Simulation summary

When the Mg_Si–F_C pair in 4H-carborundum [P6_3mc, no. 186] (4H polytype, charge 0, spin 1/2, on the hexagonal site of C and the quasi-cubic site of Si, about C1 symmetry, nucleus: Si with 4 C at 1.88 to 1.89 Å, 2.92 Å from the atom with the most spin) is calculated with DD-PBE0 on HSE06 geometries (remark: this charge is never the stable one; the isotropic part lacks core polarization), the ²⁹Si isotropic hyperfine coupling constant is -35.1 MHz and the ²⁹Si anisotropic HFCC A_aniso (A∥ = A_iso + 2A_aniso) is -2.38 MHz. We ran DD-PBE0 on HSE06 geometries on Bi on Si's site next to interstitial N in diamond cubic Si [Fd-3m] (charge +1, spin 1/2, about Cs symmetry, nucleus: Si with 4 Si at 2.34 to 2.36 Å, 3.73 Å from the atom with the most spin, mean of 2 alike) (remark: sensitive to the k-mesh; the isotropic part lacks core polarization) and found that its ²⁹Si isotropic hyperfine coupling constant is -18.7 MHz and its ²⁹Si anisotropic HFCC A_aniso (A∥ = A_iso + 2A_aniso) is -3.24 MHz.